When FeCu<sub>2</sub>Al<sub>4</sub> (#139) is calculated with EAM (force field), the elastic constant C11 is 129.1 GPa, the elastic constant C12 is 62.66 GPa, the elastic constant C13 is 87.95 GPa, the elastic constant C33 is 96.58 GPa and the elastic constant C44 is -17.70 GPa.
When Hf3SnO8 (P-43m) is calculated with GGA-PBEsol (remark: doubtful: two programs disagree under PBEsol), the elastic constant C11 is 405.0 GPa, the elastic constant C12 is 153.8 GPa and the transverse speed of sound in a polycrystal is 2.489 km/s.
We ran GGA-PBEsol on Zr<sub>2</sub>FeSi<sub>2</sub> (#127) (remark: doubtful: the cell is unstable against strain in DFT) and found that its elastic constant C11 is -12.20 GPa, its elastic constant C12 is 401.2 GPa, its elastic constant C13 is 121.7 GPa, its elastic constant C33 is 276.2 GPa and its elastic constant C44 is 128.1 GPa.
We ran MACE-MPA-0 (machine-learned potential) on RbVN<sub>2</sub> (#122) (remark: doubtful: the cell is unstable against strain in DFT) and found that its elastic constant C11 is 112.0 GPa, its elastic constant C12 is 24.67 GPa, its elastic constant C13 is 50.55 GPa, its elastic constant C33 is 75.93 GPa and its elastic constant C44 is -5.24 GPa.